Calculated properties

| compound | space group | functional | remark | formation enthalpy [eV per atom] |
|---|---|---|---|---|
| Ga2MgO6Si | R3 | DFT-HSE06 | doubtful: it includes the strain energy of another functional's geometry | -2.39 |